{"formula": "clean W(110) vs. amorphous SiO2 with 4.1 OH/nm²", "case": "initial uptake of HfI4 after the inhibitor trimethoxy(propyl)silane (100 Pa; a layer with a one-molecule gap in each cell wherever it stays), precursor pressure at the surface 10 Pa", "xc": "transition-state theory on rev-vdW-DF2//r2SCAN+rVV10 (no better than guessing on published processes)", "remark": "this method missed its lab check on sticking probabilities; first steps on ideal surfaces, not a film's selectivity; one patch of a glass that a learned potential made; the reference surface relaxed to a lower form; the slab has a lower form; this approach missed its lab check on selectivity", "log10 of the uptake rate on W(110) over that on SiO2 (150 °C)": 0.0}